sanmartinite (zinc tungstate) (-0.5% (001) biaxial strain) was studied in DFT-PBE, where its first-shell W bond distance (max.) equals 2.147 Å and its ε$_{⊥}$ (normal to the (001) plane) equals 0.405 %.